{"formula": "Fe₃In₄", "sg": "C2/m", "xc": "HSE06", "magnetic moment [μB/atom]": 1.09}
{"formula": "BiAsSe₃", "sg": "R3m", "case": "sheet, 2-layer-thick film", "xc": "r2SCAN", "ionization potential [eV]": 5.70}
{"formula": "Ta2AlC MAX phase", "sg": "P63/mmc", "xc": "optB86b-vdW", "density of states within about 0.4 eV of the Fermi energy [states/eV per atom]": 0.315}
{"formula": "RbCuO2", "sg": "Cmcm", "case": "(100) surface, 7.3 Å film", "xc": "vdW-DF3-opt2", "theoretical lowest direct bandgap [eV]": 0.785}
{"formula": "Ti4Mo", "sg": "I4/m", "case": "(100) surface, 7.2 Å film", "xc": "PBEsol", "work function φ [eV]": 3.82}
{"formula": "CuAg₃Zn₂Si₂S₈", "sg": "P1", "xc": "HSE06", "mean nearest-neighbour (NN) distance of silver for a coordination number of 4 [Å]": 2.545}
{"formula": "Ti6ZnAs2", "sg": "P-62m", "case": "(10-10) surface, 11.9 Å film", "xc": "r2SCAN", "average nearest-neighbor distance [Å]": 2.575, "geometric slab thickness excluding atomic radii [Å]": 10.27, "minimum interatomic distance [Å]": 2.490}
{"formula": "Hf₃ZrO₈", "sg": "C2/m", "case": "titanium dopant on a hafnium site (Ti_{Hf}) (site 1 of 2), 1 in every 12 substituted", "xc": "r2SCAN", "theoretical largest energy gap near the Fermi level [eV]": 3.321, "theoretical energy of the lowest unoccupied state relative to the highest occupied state [eV]": 3.321}